Relaxed structures from a DFT study of an O vacancy near the interface of Al2O3 on 4H-SiC(0001)

They can include metastable forms and reference structures, such as a clean host or a free molecule. Learned potentials proposed many of the starting structures, and made any amorphous part.

A reaction's end (Al50C75H5O80Si75, charge +1), relaxed in r2SCAN:
285
Lattice="11.0974 0 0 -0.4268 11.0892 0 0.2194 0.2714 24.2736" pbc="T T T"
C 11.06 0.067 0.008
C 8.115 0.8 0.153
C 10.28 3.078 0.194
C 7.275 3.752 0.222
C 4.253 4.435 0.184
C 6.459 6.668 0.24
C 0.366 8.188 0.153
C 5.549 9.63 0.188
C 5.131 1.511 0.315
C 3.399 7.501 0.25
C 2.537 10.461 0.251
C 2.178 2.324 0.358
C 1.26 5.225 0.362
C 9.416 5.979 0.425
C 8.55 8.921 0.503
Si 6.434 0.265 0.833
Si 0.401 1.792 0.771
Si 8.562 2.53 0.8
Si 4.708 6.183 0.772
Si 1.665 7.004 0.845
Si 0.787 9.922 0.766
Si 5.57 3.266 0.853
Si 7.692 5.449 0.922
Si 6.791 8.397 0.897
Si 3.874 9.199 0.887
Si 8.96 10.735 0.895
Si 3.447 1.06 0.976
Si 2.6 4.043 0.997
Si 10.668 4.733 1.04
Si 9.865 7.681 1.027
C 6.428 0.294 2.738
C 0.45 1.782 2.706
C 8.565 2.525 2.726
C 4.7 6.222 2.708
C 0.854 9.928 2.696
C 3.436 1.047 2.814
C 5.569 3.264 2.752
C 2.584 4.017 2.836
C 7.697 5.471 2.799
C 1.712 6.965 2.75
C 6.841 8.432 2.776
C 3.847 9.199 2.761
C 8.992 10.685 2.771
C 10.683 4.734 2.869
C 9.852 7.695 2.864
Si 1.71 0.549 3.382
Si 9.842 1.313 3.396
Si 6.858 2.028 3.374
Si 3.877 2.781 3.43
Si 0.875 3.492 3.429
Si 8.964 4.234 3.436
Si 5.981 4.992 3.396
Si 3.01 5.753 3.408
Si 8.121 7.199 3.431
Si 5.129 7.941 3.389
Si 2.135 8.697 3.376
Si 10.267 9.443 3.412
Si 7.276 10.166 3.396
Si 4.303 10.903 3.414
Si 0.031 6.467 3.464
C 1.727 0.551 5.279
C 9.846 1.306 5.291
C 6.856 2.029 5.278
C 3.874 2.774 5.31
C 0.883 3.499 5.311
C 8.979 4.245 5.318
C 5.99 4.996 5.291
C 3.014 5.74 5.299
C 0.033 6.465 5.333
C 8.129 7.209 5.312
C 5.137 7.946 5.285
C 2.152 8.69 5.278
C 10.272 9.438 5.297
C 7.283 10.164 5.287
C 4.297 10.903 5.297
Si 6.431 0.304 5.919
Si 3.438 1.045 5.918
Si 0.456 1.78 5.929
Si 8.555 2.522 5.93
Si 5.585 3.268 5.923
Si 2.591 4.008 5.928
Si 10.697 4.735 5.941
Si 7.701 5.484 5.932
Si 4.719 6.227 5.932
Si 1.738 6.965 5.938
Si 9.843 7.708 5.929
Si 6.847 8.441 5.927
Si 3.862 9.179 5.923
Si 0.881 9.919 5.923
Si 8.989 10.667 5.918
C 6.426 0.299 7.803
C 3.445 1.049 7.802
C 0.466 1.78 7.811
C 8.555 2.521 7.816
C 5.593 3.272 7.809
C 2.598 4.006 7.815
C 10.703 4.737 7.821
C 7.717 5.489 7.81
C 4.729 6.227 7.819
C 1.745 6.956 7.821
C 9.849 7.711 7.803
C 6.851 8.441 7.812
C 3.868 9.18 7.817
C 0.893 9.91 7.807
C 8.989 10.664 7.801
Si 8.123 0.792 8.441
Si 5.158 1.543 8.427
Si 2.175 2.28 8.445
Si 10.269 3.004 8.434
Si 4.31 4.499 8.442
Si 9.425 5.988 8.442
Si 0.461 8.183 8.446
Si 8.56 8.936 8.439
Si 10.707 11.138 8.429
Si 7.297 3.78 8.458
Si 1.316 5.229 8.456
Si 6.442 6.712 8.462
Si 3.448 7.455 8.458
Si 5.576 9.667 8.464
Si 2.594 10.42 8.45
C 8.106 0.784 10.338
C 5.164 1.556 10.301
C 10.262 2.991 10.314
C 4.317 4.493 10.337
C 9.447 6.003 10.313
C 6.454 6.707 10.349
C 0.476 8.17 10.34
C 8.561 8.942 10.316
C 10.715 11.124 10.31
C 2.186 2.287 10.359
C 7.314 3.8 10.374
C 1.32 5.213 10.363
C 3.445 7.451 10.358
C 5.571 9.66 10.376
C 2.6 10.433 10.356
Si 0.462 1.766 10.902
Si 8.548 2.505 10.897
Si 5.613 3.273 10.921
Si 10.683 4.731 10.938
Si 9.852 7.726 10.948
Si 0.896 9.894 10.939
Si 8.989 10.659 10.905
Si 6.393 0.3 10.986
Si 3.476 1.074 10.963
Si 2.614 4.009 10.951
Si 7.778 5.545 11.036
Si 4.752 6.224 10.953
Si 1.742 6.926 10.969
Si 6.864 8.427 11.004
Si 3.863 9.173 10.963
H 0.485 1.715 12.378
H 4.718 6.195 12.445
O 10.589 4.665 12.523
O 9.085 10.739 12.542
O 6.174 0.356 12.625
O 3.624 1.169 12.646
O 8.445 2.436 12.562
O 5.613 3.201 12.594
O 2.774 4.027 12.634
O 1.843 6.883 12.639
O 9.756 7.899 12.601
O 6.91 8.295 12.604
O 3.728 9.269 12.627
O 0.888 9.711 12.583
O 8.003 5.71 12.668
Al 8.126 7.429 13.542
Al 4.236 10.86 13.493
Al 4.028 2.925 13.557
Al 2.061 8.516 13.641
Al 10.18 9.454 13.649
Al 9.572 1.057 13.749
Al 6.907 2.351 13.742
Al 9.366 4.109 13.653
Al 2.563 5.442 13.928
O 10.33 2.631 14.154
O 10.48 11.127 14.423
O 7.969 1.027 14.608
O 5.153 1.966 14.637
O 7.741 3.766 14.575
O 8.731 8.896 14.596
O 2.728 10.174 14.627
O 3.944 4.408 14.726
O 2.919 7.111 14.735
O 0.513 8.793 14.725
O 2.029 1.686 14.913
Al 1.09 11.071 14.887
O 1.275 4.559 14.966
O 9.767 5.255 15.033
Al 0.71 2.813 15.071
O 7.612 6.828 15.238
O 5.141 10.522 15.2
Al 7.941 5.134 15.688
Al 6.724 11.183 15.803
Al 0.141 5.497 15.971
Al 3.808 9.654 16.108
Al 4.778 1.365 16.241
Al 8.17 8.368 16.185
Al 4.451 4.387 16.41
Al 2.869 7.163 16.495
Al 0.428 8.617 16.491
O 0.993 6.898 16.594
O 10.957 2.397 16.66
O 0.557 10.673 16.661
O 6.238 4.394 16.756
O 6.436 1.386 16.925
O 4.535 8.067 16.91
O 2.292 8.894 16.87
O 7.443 9.995 16.878
O 4.064 2.765 17.127
O 9.779 8.423 17.058
O 3.423 11.174 17.057
O 8.88 5.014 17.273
O 3.269 5.526 17.265
Al 0.143 0.93 17.588
O 0.354 4.715 17.645
Al 6.857 2.974 17.702
O 7.356 7.457 17.745
Al 10.053 3.566 17.771
Al 1.884 10.452 17.908
O 8.516 2.712 18.195
Al 5.694 7.843 18.253
O 9.826 0.269 18.443
Al 1.915 5.11 18.413
Al 8.57 6.328 18.354
O 1.767 1.081 18.496
Al 3.29 2.051 18.545
O 0.596 9.056 18.727
Al 7.422 10.405 18.675
Al 9.971 8.728 18.805
O 5.773 9.541 18.935
O 2.4 3.494 19.218
O 10.645 2.625 19.287
O 9.858 7.038 19.335
O 2.785 9.983 19.321
O 6.13 3.451 19.361
O 4.626 1.163 19.482
Al 9.158 1.566 19.504
O 5.421 6.465 19.523
O 8.492 9.317 19.641
O 7.434 0.842 19.658
O 1.781 6.412 19.663
Al 4.421 10.442 19.652
O 8.109 5.441 19.796
Al 1.936 8.358 19.767
Al 6.442 5.082 19.971
Al 1.048 2.733 20.146
Al 5.953 2.026 20.443
O 3.579 8.156 20.497
Al 9.438 6.214 20.91
Al 4.51 6.885 21.084
O 0.717 4.132 21.181
O 1.473 1.351 21.293
O 9.703 1.212 21.411
Al 1.562 5.749 21.392
O 1.522 8.892 21.445
Al 8.594 9.219 21.42
O 4.571 10.361 21.447
O 4.473 2.561 21.602
O 3.466 5.467 21.593
O 10.343 9.791 21.556
O -0.052 6.767 21.664
O 8.381 7.422 21.718
O 7.212 2.371 21.805
O 6.451 5.183 21.811
O 5.814 7.911 21.854
O 7.316 10.378 21.937
O 9.251 4.686 22.014
Al 3.127 9.314 21.975
Al 11.187 0.411 22.096
Al 3.093 1.448 22.135
Al 8.226 0.977 22.419
Al 0.196 8.378 22.435
Al 7.652 3.974 22.542
Al 5.81 9.616 22.496
Al 3.976 4.071 22.627
Al 6.949 6.82 22.59
Al 10.853 4.2 22.712
O 2.7 10.928 22.99
O 3.56 8.015 23.081
O 2.666 2.818 23.175
O 1.232 5.251 23.202
O 9.098 9.159 23.341
H 9.765 9.869 23.304
H 5.36 1.771 23.495
H 9.688 6.305 23.612

A reaction's end (Al50C75H5O80Si75, charge +1), relaxed in r2SCAN:
285
Lattice="11.0974 0 0 -0.4268 11.0892 0 0.2194 0.2714 24.2736" pbc="T T T"
C 8.183 0.837 0.131
C 0.462 8.29 0.132
C 10.346 3.154 0.221
C 7.33 3.801 0.196
C 4.303 4.513 0.187
C 6.487 6.73 0.196
C 8.686 8.993 0.242
C 5.584 9.701 0.228
C 0.066 0.181 0.294
C 5.19 1.589 0.332
C 3.462 7.629 0.343
C 2.232 2.422 0.383
C 1.307 5.332 0.386
C 9.475 6.047 0.401
C 2.604 10.578 0.356
Si 6.492 0.327 0.829
Si 8.62 2.577 0.784
Si 4.757 6.266 0.78
Si 6.897 8.478 0.791
Si 0.477 1.913 0.874
Si 5.628 3.339 0.856
Si 7.742 5.515 0.879
Si 1.718 7.106 0.861
Si 9.933 7.772 0.95
Si 0.875 9.988 0.865
Si 9.023 10.754 0.86
Si 3.509 1.168 1.019
Si 2.653 4.139 1.001
Si 3.937 9.308 0.982
Si 10.721 4.816 1.059
C 6.482 0.365 2.742
C 8.614 2.583 2.717
C 4.75 6.296 2.712
C 6.921 8.499 2.712
C 0.507 1.872 2.769
C 5.62 3.337 2.757
C 2.631 4.099 2.847
C 7.746 5.535 2.77
C 1.767 7.048 2.768
C 9.9 7.772 2.812
C 3.906 9.289 2.833
C 0.921 9.992 2.762
C 9.034 10.728 2.753
C 3.489 1.139 2.852
C 10.73 4.809 2.882
Si 1.768 0.625 3.419
Si 9.884 1.365 3.392
Si 6.909 2.093 3.373
Si 3.927 2.866 3.448
Si 9.008 4.297 3.426
Si 6.035 5.063 3.39
Si 3.059 5.831 3.417
Si 8.178 7.266 3.396
Si 5.201 8.016 3.375
Si 2.196 8.766 3.423
Si 10.311 9.503 3.413
Si 7.33 10.224 3.381
Si 4.36 10.99 3.444
Si 0.925 3.577 3.459
Si 0.076 6.548 3.453
C 1.772 0.611 5.306
C 9.884 1.357 5.292
C 6.898 2.089 5.28
C 3.917 2.842 5.327
C 0.926 3.566 5.334
C 9.02 4.301 5.313
C 6.037 5.056 5.289
C 3.057 5.804 5.31
C 0.073 6.531 5.33
C 8.176 7.264 5.293
C 5.194 8.005 5.28
C 2.199 8.747 5.313
C 10.312 9.492 5.301
C 7.325 10.217 5.282
C 4.343 10.971 5.321
Si 6.478 0.362 5.922
Si 3.482 1.109 5.932
Si 0.494 1.838 5.936
Si 8.596 2.578 5.928
Si 5.63 3.329 5.926
Si 2.634 4.073 5.944
Si 10.734 4.799 5.942
Si 7.745 5.541 5.927
Si 4.766 6.286 5.93
Si 9.881 7.763 5.929
Si 6.896 8.495 5.922
Si 3.915 9.237 5.929
Si 0.921 9.975 5.935
Si 9.028 10.717 5.919
Si 1.777 7.023 5.951
C 6.468 0.348 7.806
C 3.48 1.096 7.812
C 0.497 1.826 7.818
C 8.591 2.569 7.818
C 5.63 3.321 7.814
C 2.632 4.056 7.83
C 10.734 4.787 7.825
C 7.752 5.536 7.813
C 4.765 6.274 7.819
C 1.775 7.001 7.836
C 9.881 7.754 7.808
C 6.889 8.486 7.811
C 3.91 9.226 7.824
C 0.924 9.957 7.817
C 9.027 10.707 7.806
Si 11.168 0.093 8.439
Si 8.163 0.837 8.439
Si 5.194 1.589 8.424
Si 2.206 2.325 8.445
Si 10.304 3.051 8.434
Si 4.346 4.546 8.448
Si 8.595 8.978 8.442
Si 2.626 10.46 8.449
Si 7.331 3.823 8.463
Si 1.342 5.272 8.466
Si 9.457 6.031 8.453
Si 6.475 6.758 8.46
Si 3.483 7.5 8.46
Si 0.488 8.23 8.454
Si 5.617 9.714 8.464
C 8.145 0.818 10.337
C 5.19 1.588 10.297
C 10.292 3.025 10.312
C 4.345 4.527 10.349
C 9.47 6.031 10.331
C 6.477 6.743 10.346
C 0.492 8.21 10.349
C 8.588 8.971 10.321
C 10.744 11.159 10.328
C 2.21 2.317 10.353
C 7.339 3.826 10.389
C 1.336 5.242 10.377
C 3.472 7.487 10.359
C 5.608 9.704 10.379
C 2.624 10.458 10.351
Si 3.496 1.093 10.938
Si 0.489 1.803 10.908
Si 8.588 2.533 10.893
Si 5.633 3.298 10.933
Si 2.638 4.036 10.941
Si 9.018 10.682 10.908
Si 6.431 0.346 10.972
Si 10.698 4.753 10.966
Si 7.791 5.574 11.039
Si 4.776 6.261 10.958
Si 1.761 6.963 10.957
Si 9.87 7.753 10.96
Si 6.888 8.459 11.008
Si 3.898 9.211 10.959
Si 0.925 9.926 10.96
H 0.505 1.765 12.389
H 4.744 6.229 12.45
O 6.24 0.462 12.626
O 3.623 1.162 12.617
O 8.504 2.43 12.566
O 5.617 3.169 12.612
O 2.787 4.004 12.625
O 10.563 4.625 12.552
O 1.816 6.912 12.614
O 9.75 7.898 12.618
O 6.92 8.319 12.609
O 3.797 9.311 12.611
O 0.922 9.739 12.614
O 9.095 10.722 12.551
O 7.971 5.726 12.671
Al 4.029 2.839 13.532
Al 4.283 10.892 13.506
Al 8.089 7.395 13.553
Al 2.039 8.472 13.633
Al 6.916 2.228 13.669
Al 9.358 4 13.674
Al 10.125 9.407 13.683
Al 9.582 0.998 13.784
Al 2.564 5.325 13.939
O 10.329 2.557 14.25
O 10.442 11.052 14.482
O 7.973 0.965 14.608
O 5.054 1.753 14.613
O 7.703 3.674 14.556
O 8.684 8.849 14.635
O 2.745 10.071 14.619
O 3.932 4.267 14.733
O 2.901 6.982 14.694
O 0.488 8.76 14.741
Al 1.074 10.902 14.853
O 2.016 1.527 14.958
O 1.268 4.439 14.97
Al 0.729 2.679 15.138
O 9.715 5.148 15.07
O 5.208 10.341 15.109
O 7.609 6.751 15.25
Al 7.893 5.035 15.683
Al 6.699 11.106 15.768
Al 0.111 5.395 15.931
Al 3.872 9.478 16.002
Al 8.141 8.296 16.226
Al 4.717 1.258 16.268
Al 4.426 4.257 16.412
Al 2.831 7.036 16.44
Al 0.356 8.527 16.541
O 0.942 6.799 16.551
O 6.199 4.268 16.743
O 0.616 10.527 16.658
O 11.045 2.244 16.785
O 4.533 7.891 16.789
O 2.303 8.738 16.793
O 6.387 1.297 16.894
O 7.388 9.963 16.915
O 9.705 8.404 17.138
O 3.564 10.929 17.063
O 4.011 2.645 17.16
O 3.229 5.401 17.21
O 8.753 4.83 17.33
Al 0.411 0.797 17.628
O 0.279 4.62 17.584
Al 6.894 2.862 17.679
O 7.261 7.332 17.719
Al 10.015 3.447 17.796
Al 2.025 10.232 17.824
O 8.561 2.394 18.072
Al 5.602 7.7 18.178
Al 1.85 5.001 18.314
Al 8.485 6.221 18.36
O 2.002 0.834 18.463
Al 3.285 2.02 18.645
O 0.538 8.912 18.652
Al 7.064 10.26 18.67
O 5.534 9.385 18.9
O 10.514 0.218 18.996
Al 9.854 8.725 18.983
O 2.29 3.429 19.174
O 2.839 9.497 19.244
O 6.122 3.373 19.336
O 9.768 6.953 19.317
O 4.59 1.064 19.533
O 10.485 2.782 19.46
O 1.769 6.306 19.509
O 5.17 6.451 19.515
O 8.167 9.244 19.52
O 7.39 0.735 19.594
Al 9.184 1.44 19.555
Al 1.745 8.114 19.643
Al 4.278 10.359 19.656
O 7.943 5.433 19.817
Al 6.284 5.046 19.982
Al 0.935 2.917 20.245
Al 5.959 1.971 20.463
O 10.089 9.332 20.833
Al 10.855 11.019 20.8
Al 9.388 6.243 20.927
O 1.468 1.414 21.094
Al 4.229 6.921 21.053
O 0.732 4.317 21.231
O 2.654 7.819 21.174
O 9.698 0.857 21.3
Al 1.584 5.956 21.445
Al 8.375 9.15 21.374
O 4.294 10.127 21.394
O 4.467 2.553 21.595
O 3.446 5.418 21.593
O -0.025 6.972 21.6
O 1.082 9.86 21.629
O 8.213 7.361 21.694
O 7.3 2.285 21.755
O 6.361 5.053 21.819
O 5.589 7.787 21.794
O 9.272 4.72 22.005
O 7.08 10.263 21.96
Al 2.983 1.532 22.134
Al 2.741 9.494 22.18
Al 8.266 0.805 22.415
Al -0.107 8.635 22.434
Al 7.683 3.925 22.506
Al 6.791 6.742 22.542
Al 4.041 4.09 22.637
Al 5.506 9.485 22.582
Al 10.887 4.321 22.764
O 9.323 9.273 23.073
O 2.789 11.132 23.118
O 2.635 2.919 23.173
O 1.224 5.428 23.231
O 3.727 8.48 23.259
H 0.261 0.473 23.471
H 5.379 1.829 23.513
H 9.739 6.352 23.585

A reaction's end (Al50C75H5O80Si75, charge +1), relaxed in r2SCAN:
285
Lattice="11.0974 0 0 -0.4268 11.0892 0 0.2194 0.2714 24.2736" pbc="T T T"
C 0.095 0.08 0.038
C 8.162 0.798 0.192
C 10.337 3.075 0.165
C 7.329 3.76 0.197
C 4.312 4.473 0.202
C 6.498 6.682 0.209
C 5.596 9.648 0.204
C 5.193 1.536 0.343
C 0.467 8.17 0.293
C 8.726 8.928 0.252
C 2.623 10.509 0.337
C 2.244 2.361 0.381
C 1.314 5.251 0.384
C 9.476 5.984 0.422
C 3.459 7.551 0.363
Si 0.48 1.785 0.768
Si 8.61 2.534 0.798
Si 4.767 6.217 0.801
Si 6.917 8.425 0.786
Si 0.862 9.943 0.82
Si 9.086 10.71 0.795
Si 6.488 0.276 0.862
Si 5.629 3.29 0.86
Si 7.74 5.464 0.897
Si 1.737 7.012 0.931
Si 3.513 1.1 1.023
Si 2.659 4.071 1.011
Si 10.725 4.737 1.045
Si 9.929 7.695 1.03
Si 3.947 9.238 0.969
C 0.508 1.801 2.712
C 8.618 2.537 2.721
C 4.758 6.242 2.728
C 6.929 8.45 2.71
C 0.927 9.943 2.741
C 9.054 10.677 2.718
C 6.479 0.308 2.758
C 5.623 3.285 2.76
C 7.747 5.483 2.784
C 1.775 6.975 2.812
C 3.913 9.23 2.822
C 3.493 1.082 2.853
C 2.637 4.044 2.852
C 10.733 4.744 2.871
C 9.893 7.71 2.864
Si 1.765 0.57 3.404
Si 9.895 1.309 3.37
Si 6.911 2.042 3.377
Si 3.931 2.808 3.45
Si 0.926 3.505 3.437
Si 9.011 4.245 3.432
Si 6.038 5.009 3.402
Si 3.069 5.77 3.44
Si 8.172 7.213 3.418
Si 5.207 7.965 3.379
Si 2.197 8.714 3.417
Si 10.321 9.457 3.411
Si 7.347 10.175 3.37
Si 4.359 10.931 3.45
Si 0.078 6.481 3.473
C 1.772 0.565 5.299
C 9.888 1.309 5.279
C 6.901 2.041 5.282
C 3.92 2.791 5.327
C 0.927 3.511 5.32
C 9.022 4.254 5.316
C 6.039 5.006 5.297
C 3.063 5.751 5.324
C 0.073 6.475 5.342
C 8.171 7.217 5.306
C 5.196 7.959 5.284
C 2.2 8.701 5.31
C 10.316 9.447 5.301
C 7.333 10.17 5.275
C 4.343 10.92 5.324
Si 6.481 0.313 5.921
Si 3.482 1.06 5.932
Si 0.495 1.789 5.932
Si 8.6 2.529 5.925
Si 5.631 3.279 5.929
Si 2.634 4.019 5.942
Si 10.736 4.744 5.944
Si 7.746 5.494 5.933
Si 4.77 6.239 5.936
Si 9.882 7.718 5.931
Si 6.897 8.452 5.926
Si 3.913 9.189 5.932
Si 0.923 9.93 5.934
Si 9.032 10.674 5.916
Si 1.78 6.975 5.952
C 6.466 0.305 7.807
C 3.479 1.054 7.814
C 0.496 1.785 7.817
C 8.591 2.526 7.816
C 5.63 3.277 7.815
C 2.631 4.01 7.827
C 10.734 4.741 7.826
C 7.753 5.495 7.814
C 4.767 6.233 7.823
C 1.775 6.961 7.835
C 9.882 7.716 7.809
C 6.889 8.447 7.814
C 3.906 9.183 7.826
C 0.925 9.917 7.819
C 9.024 10.67 7.805
Si 8.159 0.798 8.444
Si 5.193 1.547 8.43
Si 2.206 2.282 8.448
Si 10.301 3.009 8.439
Si 4.344 4.504 8.444
Si 9.458 5.993 8.449
Si 8.594 8.942 8.442
Si 10.739 11.143 8.438
Si 7.332 3.784 8.46
Si 1.344 5.231 8.46
Si 6.477 6.718 8.463
Si 3.482 7.457 8.46
Si 0.49 8.19 8.455
Si 5.613 9.672 8.465
Si 2.626 10.422 8.455
C 8.131 0.788 10.346
C 5.189 1.555 10.305
C 10.284 2.99 10.322
C 4.342 4.492 10.341
C 9.471 6.004 10.324
C 6.479 6.707 10.35
C 8.584 8.943 10.321
C 10.738 11.126 10.325
C 2.209 2.282 10.359
C 7.338 3.799 10.378
C 1.338 5.208 10.366
C 3.468 7.446 10.359
C 0.495 8.175 10.352
C 5.597 9.661 10.374
C 2.623 10.428 10.362
Si 0.486 1.769 10.911
Si 8.57 2.507 10.905
Si 5.636 3.27 10.921
Si 2.635 4.004 10.938
Si 9.009 10.66 10.909
Si 6.416 0.299 10.988
Si 3.498 1.068 10.959
Si 10.702 4.727 10.953
Si 7.798 5.543 11.037
Si 4.775 6.223 10.955
Si 1.76 6.922 10.958
Si 9.868 7.726 10.959
Si 6.884 8.427 11.002
Si 3.888 9.166 10.958
Si 0.919 9.895 10.956
H 0.509 1.724 12.389
H 4.738 6.191 12.448
O 10.589 4.638 12.539
O 9.08 10.731 12.549
O 6.187 0.352 12.627
O 3.636 1.151 12.647
O 8.456 2.45 12.578
O 5.624 3.188 12.598
O 2.778 4.002 12.62
O 1.824 6.865 12.623
O 9.749 7.894 12.615
O 6.913 8.29 12.604
O 3.76 9.249 12.616
O 0.903 9.716 12.609
O 8.008 5.694 12.673
Al 4.036 2.896 13.539
Al 8.112 7.411 13.547
Al 4.246 10.821 13.47
Al 9.347 4.07 13.652
Al 2.014 8.461 13.652
Al 10.135 9.434 13.671
Al 9.556 1.035 13.767
Al 6.898 2.349 13.754
Al 2.542 5.39 13.906
O 10.318 2.599 14.191
O 10.452 11.101 14.447
O 7.949 1.019 14.617
O 7.723 3.753 14.605
O 8.687 8.9 14.613
O 2.715 10.092 14.615
O 5.134 1.952 14.654
O 3.919 4.36 14.712
O 2.868 7.042 14.712
O 0.457 8.749 14.736
Al 1.08 10.978 14.835
O 2.026 1.602 14.925
O 1.265 4.504 14.955
O 9.745 5.2 15.044
Al 0.72 2.751 15.075
O 7.618 6.809 15.231
O 5.106 10.493 15.171
Al 7.954 5.133 15.716
Al 6.668 11.178 15.786
Al 0.123 5.451 15.942
Al 3.792 9.566 16.069
Al 4.701 1.297 16.23
Al 8.125 8.367 16.201
Al 4.408 4.322 16.39
Al 2.807 7.09 16.46
Al 0.319 8.568 16.533
O 0.927 6.856 16.579
O 0.606 10.581 16.603
O 11.018 2.345 16.701
O 6.177 4.372 16.75
O 4.501 7.968 16.805
O 2.272 8.796 16.845
O 6.351 1.345 16.925
O 7.341 9.989 16.883
O 4.002 2.7 17.143
O 3.448 11.051 17.095
O 3.223 5.449 17.231
O 9.675 8.419 17.158
O 8.882 5.082 17.333
Al 0.276 0.835 17.503
Al 6.795 2.949 17.638
O 0.332 4.658 17.605
Al 10.025 3.574 17.73
O 7.254 7.434 17.691
O 8.505 2.614 17.881
Al 1.904 10.302 17.889
Al 5.604 7.768 18.171
Al 8.65 6.532 18.338
Al 1.885 4.99 18.361
O 9.609 11.183 18.409
O 1.818 0.917 18.486
Al 3.229 1.997 18.573
O 0.552 9.055 18.651
Al 7.116 10.254 18.663
O 5.532 9.463 18.884
Al 9.876 9.146 19.026
Al 9.095 1.444 19.09
O 2.287 3.401 19.209
O 6.173 3.468 19.344
O 2.797 9.637 19.291
O 10.482 2.597 19.354
O 9.841 7.258 19.426
O 7.483 0.78 19.53
O 4.58 1.133 19.541
O 1.738 6.32 19.531
O 5.219 6.521 19.524
Al 1.747 8.163 19.615
O 8.136 9.225 19.596
Al 4.282 10.421 19.66
O 8.055 5.61 19.753
Al 6.404 5.168 19.93
Al 0.922 2.751 20.23
Al 5.905 2.103 20.48
Al 9.403 6.338 20.905
O 10.08 9.928 20.854
Al 4.278 6.964 21.085
O 2.762 7.898 21.057
O 0.704 4.223 21.185
O 1.506 1.363 21.282
Al 1.596 5.871 21.398
Al 8.518 9.229 21.396
O 4.383 10.152 21.402
O 4.498 2.61 21.615
O 3.457 5.447 21.59
O 0.019 6.943 21.646
O 8.274 7.438 21.745
O 7.263 2.319 21.771
O 6.438 5.13 21.773
O 5.654 7.849 21.812
O 9.892 1.191 21.902
O 9.269 4.767 21.986
O 1.108 9.659 21.989
O 7.206 10.349 21.976
Al -0.102 11.078 22.028
Al 3.075 1.539 22.177
Al 2.848 9.431 22.2
Al 8.17 0.894 22.52
Al 7.687 3.976 22.503
Al 6.849 6.79 22.549
Al 5.65 9.55 22.527
H 10.165 1.847 22.58
Al 4.032 4.121 22.652
Al 10.874 4.328 22.729
Al 0.036 8.402 22.711
O 9.455 9.179 23.092
O 2.904 11.111 23.108
O 2.686 2.92 23.191
O 1.24 5.372 23.211
O 3.623 8.24 23.242
H 5.393 1.78 23.524
H 9.706 6.321 23.607
